Simulation summary

LaNbSi (P4/nmm); DFT-r2SCAN; bulk elastic modulus: 63 GPa
Ca2MnO4 (I4/mmm); DFT-r2SCAN; bulk elastic modulus: 160 GPa
Cu$_{6}$InO$_{8}$ (Fm$\bar{3}$m); DFT-r2SCAN; bulk elastic modulus: 150 GPa
Be$_{3}$Co$_{4}$Ta (P4/mmm); DFT-r2SCAN; bulk elastic modulus: 222 GPa
H$_{6}$LaMgNa (P3); DFT-r2SCAN; bulk elastic modulus: 41 GPa
HfNi$_{4}$P$_{2}$ (P4$_{2}$/mnm); DFT-r2SCAN; bulk elastic modulus: 216 GPa
CuPt-ordered GaAlAs2 (R3m); r2SCAN+rVV10; bulk elastic modulus: 76 GPa
Ag$_{2}$GeMgS$_{4}$ (P$\bar{4}$2m); DFT-r2SCAN; bulk elastic modulus: 61 GPa
Cu$_{2}$GeSSe$_{2}$ (Cmc2$_{1}$); DFT-r2SCAN; bulk elastic modulus: 71 GPa
GaTe$_{3}$Y (Cmc2$_{1}$); r2SCAN+rVV10; bulk elastic modulus: 26 GPa
O$_{13}$Pb$_{4}$Sb$_{2}$Ti$_{2}$ (P1); r2SCAN+rVV10; bulk elastic modulus: 137 GPa
IrZr$_{4}$ (I4/m); DFT-r2SCAN; bulk elastic modulus: 115 GPa